Computed values

ZnSrAs2O7 in No. 14 by r2SCAN => magnetic moment per atom 0.00 μ_B/atom
Zn4Ca2Sr in No. 71 by r2SCAN => magnetic moment per atom 0.00 μ_B/atom